First-principles data

surface reaction RuF5* → RuF4* + F* on CsCl-type RuSi (110), Ru/Si-terminated, carrying 6.2 Cl per nm² beforehand, lateral cell area: 0.97 nm² by harmonic transition-state theory on rev-vdW-DF2 (remark: this method missed its lab check on clean surfaces' barriers; the surface itself rearranges; an adsorbed state may be short-lived; the saddle has no imaginary mode on a rigid slab; the search may have missed a lower arrangement of the layer; may be too fast, as any rise to the separated fragments isn't counted) -> lg(k_fwd/s⁻¹) at 200 °C 12.2, lg(k_fwd/s⁻¹) at 300 °C 12.3, lg(k_fwd/s⁻¹) at 400 °C 12.3
reaction Hf(MeCp)2(NH)* → Hf(MeCp)2N* + H* on Hf/N-terminated HfN(100) by r2SCAN+rVV10//rev-vdW-DF2 (remark: this method puts whole depositions too far uphill; an adsorbate's ring lies on the surface, and has nearly left its metal) -> reaction energy relative to isolated adsorbed species, without coadsorbate interactions 0.03 eV
reaction Ru(acac)2(CO)2* → Ru(acac)2(CO)* + CO* on Ru(10-15) precovered with 5.9 O per nm², 1.69 nm² cell, acac: acetylacetonate by harmonic transition-state theory on rev-vdW-DF2 (remark: this method missed its lab check on clean surfaces' barriers; the layer rearranges into a higher form than its reference, and a lower one may exist; the search may have missed a lower arrangement of the layer; any barrier to entering the layer is left out; may be too fast, as any rise to the separated fragments isn't counted) -> common logarithm of the reaction probability per surface collision from the gas phase at 300 °C, layer blocking not included 0.0
m-HfO2, Si–Ta defect pair (Si_Hf–Ta_Hf), charge 0, C1 symmetry, local vibrational mode: the 2nd highest of 2, mainly a stretch of O-Si by HSE06 at r2SCAN's lattice (remark: its lab check passed, but had no case like this; may lie within the host's longitudinal optical band) -> mode frequency (harmonic) 853 cm⁻¹
(110)-oriented germanium in which every top surface atom carries one H atom, etch step (*Ge)(*GeH)2Ge• + Cl2(g) → (*Ge)(*GeH)2GeCl + Cl(g) (the dangling bond taking Cl from Cl2), 1.36 nm² slab model by rev-vdW-DF2//r2SCAN+rVV10 (remark: r2SCAN+rVV10 missed its lab check on barriers; no saddle was found; other bonds change too; semilocal DFT tends to lower or remove radicals' barriers; the barrier from the intact adsorbed state is unknown) -> overall energy barrier (largest increase from any state to a subsequent one, including desorption) 1.69 eV
α-cristobalite SiO2(101) with 4.9 single silanols per nm², O atom (in C5H5MgO3; bonded to 2 O) of the adsorbed product of the step O-Mg(C5H5)* + O3 → O-Mg(C5H5O3)* (earlier: MgCp2 binds at O-H and loses Cp as CpH), coverage 0.61 per nm² by r2SCAN on r2SCAN+rVV10 geometries (remark: the product may have lower forms) -> ground-state q_Bader(O) -0.07 e
product complex of the gas-phase protolysis Rh(C2H4)2(acac) + HBr → Rh(C2H4)2Br + Hacac, singlet; Hacac: acetylacetone (enol), acac: acetylacetonate by ωB97X-D3(BJ) -> S − ΣS(free reactants) at 298 K, 1 bar -129.5 J/(mol K), Hirshfeld charge of the first reactant fragment 0.22 e
Ti(CH3)Cl3 on Al-terminated Al3Ti(110) by rev-vdW-DF2 (remark: this method missed its lab check on binding energies) -> ΔG of adsorption at 200 °C and a pressure of 10 Pa, harmonic adsorbate model -0.77 eV, ΔG of adsorption at 300 °C and a pressure of 10 Pa, harmonic adsorbate model -0.48 eV, ΔG of adsorption at 400 °C and a pressure of 10 Pa, harmonic adsorbate model -0.19 eV
amorphous ternary oxide containing gallium and zinc in a mole ratio of 1 to 5, O atom (bonded to 4 Zn; 3.65 Å from the defect) at interstitial H (charge +1; as a hydroxyl; nearest metals Ga at 2.4 Å, Zn at 2.4 Å, Zn at 2.5 Å, Ga at 2.6 Å and Zn at 2.7 Å) by HSE06 on r2SCAN geometries (remark: such values missed their lab check; a learned potential made the glass) -> electric quadrupole coupling constant C_Q of the O-17 nucleus -1.43 MHz
4H-SiC (P63mc), As on Si's site next to F on C's site, 4H polytype, charge +1, spin 1/2, on the hexagonal site of Si and the quasi-cubic site of C, about C1 symmetry, nucleus: Si with 3 C at 1.86 to 1.88 Å, with the most spin by r2SCAN on HSE06 geometries (remark: the isotropic part lacks core polarization) -> ²⁹Si Fermi contact term -452 MHz, anisotropic ²⁹Si hyperfine constant b (A∥ = a + 2b) -60.6 MHz
AlGaSb2 (P-4m2), Pd atom occupying a Ga lattice site, alloy with ordered site occupancies by HSE06 (remark: a lower state may be missing; a further charge may be stable) -> highest thermodynamically stable charge state 0.00 e
baddeleyite (O2Zr), Pb atom occupying a Zr lattice site, spin magnetic moments of 0 and 1 μB in charge states 0 and -1, respectively by HSE06 (remark: one charge is never the lowest (negative U); such values missed their lab check) -> reorganisation energy λ for q = 0, starting at the q = -1 equilibrium geometry 1.13 eV, Huang–Rhys factor S for relaxation in charge state 0 from the geometry of charge state -1 19, accepting-mode phonon energy ħΩ for charge state 0, along the 0/-1 configuration coordinate 54 meV, reorganisation energy λ for q = -1, starting at the q = 0 equilibrium geometry 1.14 eV, Huang–Rhys factor S for relaxation in charge state -1 from the geometry of charge state 0 21, accepting-mode phonon energy ħΩ for charge state -1, along the 0/-1 configuration coordinate 49 meV
HfO4Zr (Pc), La–W defect pair (La_Hf–W_Hf), polar orthorhombic phase, Hf and Zr in alternate (001) planes, charge -1, spin 1, about C1 symmetry, nucleus: O with 2 Zr at 2.08 to 2.34 Å, 1 W at 2.12 Å, 1 Hf at 2.21 Å and 1 O at 2.39 Å, 2.12 Å from the atom with the most spin by PBEsol on HSE06 geometries -> Fermi contact hyperfine coupling a_iso of ¹⁷O 1.06 MHz, uniaxial hyperfine constant b of the oxygen-17 nucleus (A∥ = a + 2b) 2.18 MHz, C_Q(¹⁷O) -2.85 MHz, spin density integrated over the atom's Voronoi cell 0.053 electrons
reactant complex of the gas-phase protolysis MoO2I2 + CH3CH(CH3)OH → MoO2(CH3CH(CH3)O)I + HI, multiplicity: singlet by ωB97M-V//ωB97X-D3(BJ) (remark: not checked against measurements) -> ΔH(298 K) relative to separated reactants -53.0 kJ/mol
isolated W adatom on Ir(111) under 1.5% biaxial compressive strain by RPBE (remark: not checked against measurements) -> hopping barrier along the easiest diffusion direction 0.626 eV
MgO (Fm-3m), N on O's site next to Na on Mg's site, charge 0, spin 1, about C2v symmetry, nucleus: O with 6 Mg at 2.09 to 2.11 Å, 3.01 Å from the atom with the most spin, mean of 2 alike by PBEsol on HSE06 geometries -> Fermi contact hyperfine coupling a_iso of ¹⁷O 1.36 MHz, uniaxial hyperfine constant b of the oxygen-17 nucleus (A∥ = a + 2b) -0.14 MHz, C_Q(¹⁷O) -0.36 MHz, spin density integrated over the atom's Voronoi cell -0.003 electrons
Al8SbAs7 (F-43m), Pd on Al's site, an ordered alloy, on the 16e site with 3 As + 1 Sb neighbours at a mean 2.49 Å by DD-RSH-CAM (remark: a charge may not be stable) -> lowest thermodynamically stable charge state -2 e
surface reaction AlH(CH3)2(ads) → Al(CH3)2(ads) + H(ads) on Al/Co-terminated CoAl(110) initially covered with 6.6 Cl adatoms per nm², lateral cell area: 0.91 nm² by harmonic transition-state theory on RPBE//rev-vdW-DF2 -> lg(k_fwd/s⁻¹) at 200 °C 10.7, lg(k_fwd/s⁻¹) at 300 °C 11.1, lg(k_fwd/s⁻¹) at 400 °C 11.3, log10 k_b (s⁻¹ per site, unit coverages) at 300 °C 5.1, common logarithm of the reaction probability per surface collision from the gas phase at 300 °C, layer blocking not included -0.3
bilayer of α-In2Se3-type In2S3 (fourfold side up) on α-In2Se3-type In2S3 (fourfold side down) with its upper layer shifted 1/6 of the cell's long diagonal from AbBcA AcBbA stacking, at +2% biaxial strain, sites lettered from the bottom, anions in capitals, AbBcA BaCcB is at 1/3 by r2SCAN+rVV10 (remark: not checked against measurements) -> stacking energy with respect to AbBcA BaCcB 64.20 meV per unit cell, spacing of the atomic planes bounding the van der Waals gap 3.309 Å, potential step ΔV (upper minus lower vacuum) -5.0 mV
amorphous In-Ga oxide (In:Ga = 1:2), O atom (bonded to 1 In and 2 Ga; 3.00 Å from the defect) at interstitial H (charge -1; as H on metal; nearest metals Ga at 1.6 Å, Ga at 2.2 Å, Ga at 2.6 Å, In at 2.8 Å and Ga at 3.1 Å) by r²SCAN (remark: not checked against measurements; a learned potential made the glass; usually not the lowest form at this charge; without the cell's charged background, about 0.2 eV higher per unit of positive charge; with the core hole its sign may differ) -> O 1s binding energy shift in the initial-state approximation, relative to the O mean in the pristine film 0.46 eV, O 1s BE shift (initial state only, same atom, defective minus pristine) -0.02 eV
clean (0001)-oriented α-Al2O3 surface, surface O atom (bonded to 3 Al, and to C of the adsorbate; level with the adsorbate-free surface's top heavy atom) beside intact adsorbed HCHO, adsorbed at a surface density of 0.73 × 10¹⁴ per cm² by PBEsol ΔSCF on r2SCAN+rVV10 geometries -> O 1s core ionization energy (relative to the vacuum level of the surface with no adsorbate, calibrated using one experimental peak) 537.07 eV, oxygen 1s core-electron binding energy shift (ΔCEBE) from the same level in the substrate 1.61 eV
single Au adatom at a close-packed step of Al(100) by transition-state theory on r2SCAN+rVV10 (remark: this method missed its lab check on barriers) -> jump rate per path over the step edge to the lower terrace at 25 °C 0.0076 s⁻¹, jump rate per path over the step edge to the lower terrace at 100 °C 6.4 s⁻¹, jump rate per path over the step edge to the lower terrace at 250 °C 14000 s⁻¹, jump rate per path over the step edge to the lower terrace at 400 °C 990000 s⁻¹
interstitial H in amorphous Sn-Zn oxide (Sn:Zn = 1:2), 154-atom sample no. 1, Fermi level at the conduction band minimum, against ½H2 by r²SCAN (remark: a learned potential made the glass; not checked against measurements) -> min. E_f over sites (charge state +1) -1.32 eV, most-stable-site formation energy (charge -1, only hydridic H counted at -1) 0.42 eV
unfunctionalized (10-10) face of ZnO in the wurtzite structure, surface O atom (bonded to H and 3 Zn; 0.1 Å below the adsorbate-free surface's top heavy atom) beside reacted acetylacetone (enol) (split into C5H7O2 (on Zn) and H (on O)), adsorbed at a surface density of 0.75 × 10¹⁴ per cm² by r2SCAN on r2SCAN+rVV10 geometries (remark: other products may be lower) -> ground-state q_Bader(O) -1.29 e, QTAIM charge of O in the presence of the core hole, including the hole's charge -0.84 e
LaF3(0001), ligand transfer F* + SiF2Cl2 → Cl* + SiF3Cl, which hands Cl to a top La atom (originally bonded to 9 F), 1.33 nm² cell by rev-vdW-DF2//r2SCAN+rVV10 (remark: r2SCAN+rVV10 missed its lab check on barriers; a higher saddle may lie on the way; other bonds change too; the saddle covers only a later part of the step) -> transition-state energy vs. reactants at infinite separation -0.23 eV
amorphous mixed oxide of indium, gallium and zinc in the atomic proportions 2:1:1, O atom (bonded to 1 In, 1 Ga and 1 Zn; 3.86 Å from the defect) at an O vacancy (charge +2; the missing O was bonded to 1 In and 2 Ga; nearest metals Ga at 1.7 Å, Ga at 2.2 Å, In at 2.3 Å, Zn at 3.1 Å and In at 3.3 Å) by r²SCAN (remark: such values missed their lab check; a learned potential made the glass; includes a lasting rearrangement of the glass) -> electric quadrupole coupling constant C_Q of the O-17 nucleus 4.44 MHz, EFG asymmetry parameter η 0.15
argutite (GeO2), Cr atom occupying a Ge lattice site, charge +1, spin 1/2, about D2h symmetry, nucleus: O with 1 Cr at 1.88 Å and 2 Ge at 1.91 Å, 1.88 Å from the atom with the most spin, mean of 2 alike by PBEsol on HSE06 geometries -> Fermi contact hyperfine coupling a_iso of ¹⁷O 1.93 MHz, uniaxial hyperfine constant b of the oxygen-17 nucleus (A∥ = a + 2b) -1.25 MHz, C_Q(¹⁷O) 5.42 MHz, spin density integrated over the atom's Voronoi cell -0.021 electrons
isolated Ni adatom on 2% biaxially compressed free-standing monolayer 2H-MoS2 by HSE06 (remark: such sites, shapes and spins missed their lab check) -> net spin magnetic moment (q = +1) 1 μB, d_NN(Ni–S), q = +1 2.23 Å, z(Ni) − z(outer atomic plane), charge state q = +1 1.28 Å, Bader charge of the Ni atom in charge state +1 0.65 e, net spin magnetic moment (q = 0) 0.0 μB, d_NN(Ni–S), q = 0 2.09 Å
Ir monomer on Ag(100) by r2SCAN+rVV10 (remark: functionals disagree on its spin) -> adatom–Ag bond length (shortest) at the lowest-barrier diffusion transition state 2.57 Å, h_TS of the easiest hop (zero at the clean surface's outermost atom) 1.93 Å, Bader charge at the saddle point for the most favorable hop -0.25 e, size of the adatom's Hirshfeld spin moment at the activated state of the easiest hop 1.88 μB
perovskite BaTiO3 with 6 Ba replaced by Y and 6 Ti by Al in a supercell of 8 formula units, one SQS, stress-free, space group Cc by DD-PBE0 on r2SCAN+rVV10 geometries (remark: not checked against measurements) -> calculated energy gap 4.81 eV
wurtzite Zn0.67Mg0.33O with Si on 2.08% of the cation sites and compensating vacancies on 2.08% of the cation sites, stress-free, one quasi-random Zn30Mg16SiO48 cell by HSE06 (remark: this method missed its lab check) -> calculated energy gap (counting any defect levels) 2.70 eV
the reaction CH2NH* → CH2N* + H* on Sc/Si-terminated ScSi(010) (axes c < a < b) by rev-vdW-DF2 (remark: not checked against measurements) -> reaction energy relative to isolated adsorbed species, without coadsorbate interactions -0.18 eV